crystal  case  theory  remark  r_max(C–O), adsorbate-internal bonds [angstrom]  intramolecular Rh–Cl bond length of the adsorbed species [angstrom]
RhCl(CO)2 adsorbed on the Cl-precovered (5.9 nm⁻²), Al/Rh-terminated RhAl(110) surface  A = 1.01 nm²  rev-vdW-DF2  an adsorbed state may be short-lived  1.17  2.54